DFT results

LiRh4As2 (lithium rhodium arsenide) [R-3m] by r²SCAN+rVV10 => average volume per atom 13.7 A^3/atom
Cs2GaSbBr6 [R-3] by DFT-HSE06 => theoretical direct gap Eg^dir 0.64 eV
NaSnP [P63mc] by HSEsol => E_form -0.34 eV/atom
Mg2Al2Se3S2 [P-3m1] by DFT-HSE06 => theoretical direct gap Eg^dir 2.40 eV